## Ba2Cu [I4/mmm]
DFT (r2SCAN) results
D(E) averaged from about 0.2 eV below to about 0.2 eV above E$_F$: 0.818 states/eV per atom
avg. Fermi velocity v$_F$: 4.105 10⁵ m/s

## NbInPb [#63], lattice fixed to that of NbInSn
hybrid DFT (HSE06) results
D(E) averaged from about 0.2 eV below to about 0.2 eV above E$_F$: 0.241 states/eV per atom

## Hf4Al2CB [P-3m1]
DFT (PBEsol) results
D(E) averaged from about 0.2 eV below to about 0.2 eV above E$_F$: 0.502 states/eV per atom
Hill shear modulus: 89.13 GPa
E$_{Hill}$: 216.5 GPa
second-order elastic constant C$_{11}$: 249.1 GPa
second-order elastic constant C$_{12}$: 76.04 GPa
second-order elastic constant C$_{13}$: 61.89 GPa

## MoPtNi$_2$ [#139]
DFT (PBEsol) results
D(E) averaged from about 0.2 eV below to about 0.2 eV above E$_F$: 0.795 states/eV per atom
avg. Fermi velocity v$_F$: 3.471 10⁵ m/s
Hill shear modulus: 105.8 GPa
E$_{Hill}$: 280.7 GPa
direction-averaged Drude plasma frequency: 4.949 eV
ab-plane unscreened plasma frequency: 5.719 eV